Computed values

* Na2TlBiIBr5 (space group P1): vdW-DF-C09 direction-averaged hole mass mh (harmonic mean) 1.124 mₑ